| Crystal | Symmetry | Theory | Result |
|---|---|---|---|
| rhombohedral Pd4GaAl3 | R-3m, no. 166 | r2SCAN meta-GGA | absorption cross section per particle volume (C_abs/V) for a small sphere immersed in water, 400 to 700 nm 34 μm²/μm³; absorption cross section per particle volume (C_abs/V) for a small sphere immersed in water, 700 to 1350 nm 1.1 μm²/μm³ |
| monoclinic NbCoP | P21/m, no. 11 | r2SCAN meta-GGA | E_form -0.84 eV per atom |
| cubic K3AsSe3 | P213, no. 198 | r2SCAN+rVV10 | pressure derivative of the band gap 1.0 meV/GPa; calculated band gap volume deformation potential -0.02 eV; calculated hydrostatic deformation potential of the lowest direct gap (dE/d ln V) 0.02 eV; inverse volume compressibility 16.8 GPa |
| rhombohedral Cu2OsCl6 | R-3, no. 148 | HSE06 hybrid DFT | calculated smallest valence-to-conduction band separation at the same k-point 1.21 eV |